[r²SCAN] B2 CaCd (Pm-3m): shear modulus of elasticity = 20 GPa, modulus of elasticity in tension = 50 GPa
[r²SCAN] Fe₅Ni₄ (I4/mmm): shear modulus of elasticity = 72 GPa, modulus of elasticity in tension = 193 GPa
[r²SCAN] TaB (Cmcm): shear modulus of elasticity = 228 GPa, modulus of elasticity in tension = 547 GPa
[r²SCAN] AuZnAl (Fddd): shear modulus of elasticity = 18 GPa, modulus of elasticity in tension = 50 GPa